[r²SCAN and r²SCAN+rVV10] K₂SnBr₆ (potassium hexabromostannate) (space group P4/mnc, No. 128) (remark: has imaginary modes): maximum polar LO phonon wavenumber = 236 1/cm
[r2SCAN meta-GGA] SrScPO (space group Pmc2₁, No. 26): maximum polar LO phonon wavenumber = 625 1/cm
[r²SCAN and r²SCAN+rVV10] KPb₂(CO₃)₂F (space group P6₃/mmc, No. 194): maximum polar LO phonon wavenumber = 1511 1/cm
[r²SCAN+U and HSE06] MgCoO₂ (space group P2₁/m, No. 11): maximum polar LO phonon wavenumber = 671 1/cm
[r2SCAN meta-GGA] Ag2VO2(PO4) (space group C2/m) (remark: has imaginary modes): maximum polar LO phonon wavenumber = 1080 1/cm
[r²SCAN and r²SCAN+rVV10] HgIn4P4S (space group R3m): maximum polar LO phonon wavenumber = 342 1/cm
[r2SCAN meta-GGA] Ca₃SnH₂ (space group Cmcm, No. 63): maximum polar LO phonon wavenumber = 1129 1/cm
[r²SCAN+U+rVV10 and HSE06] K₂CoCl₄ (potassium tetrachlorocobaltate(II)) (space group P2₁/c, No. 14): maximum polar LO phonon wavenumber = 338 1/cm
[r²SCAN and HSE06] La3NiAlS7 (space group P63): maximum polar LO phonon wavenumber = 493 1/cm
[r²SCAN and HSE06] Ag₂CuMgF₆ (space group P2₁/c, No. 14): maximum polar LO phonon wavenumber = 581 1/cm
[r²SCAN and HSE06] Sr₂CoN₂ (space group I4/mmm, No. 139): maximum polar LO phonon wavenumber = 820 1/cm
[r²SCAN and r²SCAN+rVV10] CsGaS₃ (space group P2₁/c, No. 14): maximum polar LO phonon wavenumber = 490 1/cm
[r2SCAN meta-GGA] Lu₄Hf₃O₁₂ (space group P-1, No. 2): maximum polar LO phonon wavenumber = 716 1/cm
[r2SCAN meta-GGA] BaBiVO₅ (space group P-1, No. 2): maximum polar LO phonon wavenumber = 912 1/cm
[r2SCAN meta-GGA] Ba₂Ti₁₁O₂₄ (space group P1, No. 1): maximum polar LO phonon wavenumber = 877 1/cm
[r²SCAN and r²SCAN+rVV10] Al₂SbP (space group P-4m2, No. 115): maximum polar LO phonon wavenumber = 426 1/cm